rev-vdW-DF2 gives AlH3(N(CH3)3) adsorbed on Al-terminated Al3Ti(110) precovered with 17.9 Ti per nm² (1.4 nm² cell) (remark: the program warned about an electronic state; an adsorbed state may be short-lived; it may split as it lands) a shortest bond from adsorbate Al to surface Ti of 2.75 Å, a shortest bond from adsorbate H to surface Ti of 1.91 Å, a Al-N bond length within the adsorbate of 2.18 Å, a longest C-N bond length within the adsorbate of 1.49 Å and a longest Al-H bond length within the adsorbate of 2.01 Å.